DFT results

compound  symmetry  functional  mean interband ε2 from 800 to 2500 nm
CoIr<sub>3</sub>  No. 123  DFT (r2SCAN)  79
Sc2MgGa3  Fmmm  DFT (r2SCAN)  32
Ba3Pt2Au  Cmmm  DFT (r2SCAN)  5.7
SrNi2Al3  Cmcm  DFT (r2SCAN)  33
Sc<sub>2</sub>WRu<sub>3</sub>  No. 65  DFT (r2SCAN)  30
La<sub>3</sub>IrAg<sub>2</sub>  No. 65  DFT (r2SCAN)  31
Sc<sub>2</sub>Rh<sub>5</sub>Ga  No. 55  DFT (r2SCAN)  50
Ti<sub>6</sub>GaSb<sub>2</sub>  No. 189  DFT (r2SCAN)  41
ScCoRu<sub>2</sub>C  No. 123  DFT (r2SCAN)  25
HfPd2  Cmcm  DFT (r2SCAN)  23
BaCu<sub>2</sub>Zn<sub>2</sub>As<sub>3</sub>  No. 63  DFT (r2SCAN)  11
Pd<sub>6</sub>GaAl  No. 65  DFT (r2SCAN)  37
Sc<sub>4</sub>BiAsTe<sub>2</sub>  No. 10  DFT (r2SCAN)  8.8
LaNiGaN  P4/nmm  DFT (r2SCAN)  12
Hf<sub>6</sub>CuP<sub>2</sub>  No. 189  DFT (r2SCAN)  25
Ti<sub>2</sub>NbBi  No. 123  DFT (r2SCAN)  35
Pd<sub>2</sub>AgAl  No. 123  DFT (r2SCAN)  20
Sc<sub>2</sub>Cu<sub>2</sub>Sn  No. 127  DFT (r2SCAN)  31
HfRhCu<sub>2</sub>  No. 139  DFT (r2SCAN)  8.5
BaPdSn<sub>2</sub>Si  No. 107  DFT (r2SCAN)  30
La<sub>2</sub>IrAu  No. 11  DFT (r2SCAN)  20
YPd<sub>2</sub>Pt  No. 123  DFT (r2SCAN)  7.2
SrPd<sub>9</sub>Ga<sub>2</sub>  No. 141  DFT (r2SCAN)  30
CaInGe  No. 12  DFT (r2SCAN)  20